Calculated properties

gas-phase protonolysis of CpRh(butadiene) by HI, giving Rh(CH2CHCHCH2)I and CpH / PBE0-D3(BJ)//ωB97X-D3(BJ) (remark: the same calculation in ωB97M-V missed its lab check on transition metals' reaction enthalpies) / reaction enthalpy ΔH_r (298 K): 61.4 kJ/mol
gas-phase ligand exchange Ir(Me-amd)(CO)2 + SiH3N(CH3)2 → Ir(N(CH3)2)(CO)2 + SiH3N(C(CH3)(NCH3))(CH3), Me-amd: N,N'-dimethylacetamidinate / PW6B95-D3(BJ)//ωB97X-D3(BJ) (remark: not checked against measurements) / reaction enthalpy ΔH_r (298 K): 99.7 kJ/mol
the gas-phase abstraction RhH(CO)4 + Cl → Rh(CO)4 + HCl / PBE0-D3(BJ)//ωB97X-D3(BJ) (remark: the same calculation in ωB97M-V missed its lab check on transition metals' reaction enthalpies) / reaction enthalpy ΔH_r (298 K): -152.1 kJ/mol
exchange reaction HfH(CH3O)3(g) + BH3(g) → HfH2(CH3O)2(g) + BH2OCH3(g) / PW6B95-D3(BJ)//ωB97X-D3(BJ) (remark: not checked against measurements) / reaction enthalpy ΔH_r (298 K): 26.1 kJ/mol
gas-phase reaction Ru(EtCp)(dmpd) + Si(NH2)4 → Ru(dmpd)(NH2) + Si(NH2)3(cyclo[C(CH2CH3)CHCHCHCH]), second reactant: a molecular model of an amino group; surface modeled: silicon nitride; dmpd: 2,4-dimethylpentadienyl / r2SCAN-D4//ωB97X-D3(BJ) (remark: not checked against measurements) / reaction enthalpy ΔH_r (298 K): 287.4 kJ/mol
the gas-phase protolysis W(OH)F5 + H2O → W(OH)2F4 + HF / CCSD(T)//ωB97X-D3(BJ) (remark: the same calculation in ωB97M-V missed its lab check on transition metals' reaction enthalpies) / reaction enthalpy ΔH_r (298 K): 16.1 kJ/mol
gas-phase ligand exchange Rh(C2H4)2(acac) + SiH3N(CH3)2 → Rh(N(CH3)2)(C2H4)2 + SiH3OC(CH3)(CHC(CH3)(O)), acac: acetylacetonate / r2SCAN-D4//ωB97X-D3(BJ) (remark: not checked against measurements) / reaction enthalpy ΔH_r (298 K): 151.9 kJ/mol
the gas-phase ligand exchange SiBr4 + SiH2I2 → SiBr3I + SiH2BrI / ωB97M-V//ωB97X-D3(BJ) (remark: not checked against measurements) / reaction enthalpy ΔH_r (298 K): 1.6 kJ/mol / reaction free energy ΔG at 100 °C and 1 bar: -4.7 kJ/mol / reaction free energy ΔG at 200 °C and 1 bar: -6.3 kJ/mol / reaction free energy ΔG at 300 °C and 1 bar: -7.8 kJ/mol / reaction free energy ΔG at 400 °C and 1 bar: -9.3 kJ/mol
exchange reaction MoO2Br2(g) + TiCl4(g) → MoO2BrCl(g) + TiBrCl3(g) / PW6B95-D3(BJ)//ωB97X-D3(BJ) (remark: not checked against measurements) / reaction enthalpy ΔH_r (298 K): 4.4 kJ/mol
exchange reaction PtF6(g) + AlI3(g) → PtF5I(g) + AlFI2(g) / r2SCAN-D4//ωB97X-D3(BJ) (remark: not checked against measurements; strong spin-orbit coupling is left out) / reaction enthalpy ΔH_r (298 K): -184.8 kJ/mol
oxidative addition Rh(CH2CHCH2)(CO)(g) + GeH4(g) → RhH(CH2CHCH2)(GeH3)(CO)(g) / r2SCAN-D4//ωB97X-D3(BJ) (remark: the same calculation in ωB97M-V missed its lab check on transition metals' reaction enthalpies; the bond is only partly broken in the product) / reaction enthalpy ΔH_r (298 K): -137.9 kJ/mol
protolytic elimination of H2 from GeH4 + CH3CH(CH3)OH to form GeH3OCH(CH3)2 in the gas phase / r2SCAN-D4//ωB97X-D3(BJ) / reaction enthalpy ΔH_r (298 K): -14.9 kJ/mol
the gas-phase protolysis Al(C2H5)2Cl + HCl → Al(C2H5)Cl2 + C2H6 / PW6B95-D3(BJ)//ωB97X-D3(BJ) / reaction enthalpy ΔH_r (298 K): -169.1 kJ/mol
the gas-phase oxidative addition Ru(CH2CHCH2)2 + CH3OH → RuH(CH2CHCH2)2(CH3O) / PW6B95-D3(BJ)//ωB97X-D3(BJ) (remark: the same calculation in ωB97M-V missed its lab check on transition metals' reaction enthalpies) / reaction enthalpy ΔH_r (298 K): -33.6 kJ/mol
exchange reaction MoBr4(g) + BCl3(g) → MoBr3Cl(g) + BBrCl2(g) / PW6B95-D3(BJ)//ωB97X-D3(BJ) (remark: not checked against measurements) / reaction enthalpy ΔH_r (298 K): 20.2 kJ/mol
protonolysis reaction PtCl2(CO)2 + CH3C(O)OH → Pt(CH3C(O)O)Cl(CO)2 + HCl in the gas phase / PW6B95-D3(BJ)//ωB97X-D3(BJ) (remark: the same calculation in ωB97M-V missed its lab check on transition metals' reaction enthalpies; a species has a lower, rearranged form) / reaction enthalpy ΔH_r (298 K): 64.3 kJ/mol